When indium monoantimonide (InSb) is calculated with PBEsol+D3(BJ), the Vickers hardness (empirical estimate) is 3.233 GPa, the longitudinal speed of sound in a polycrystal is 3.603 km/s, the transverse speed of sound in a polycrystal is 1.925 km/s and the elastic Debye temperature is 197.6 K. Experiment gives it a Knoop hardness of 2.2 GPa, a longitudinal speed of sound of 3.66 km/s (298 K), a transverse speed of sound of 1.91 km/s (293 K) and a Debye temperature of 203 K (referred to 0 K).